First-principles data

Ba2Mg4CoPt (Pm) / HSE06 (remark: doubtful: it includes the strain energy of another functional's geometry) / relative energy vs. the Amm2 ordering with 67% heteroatomic pairs 1.704 meV/atom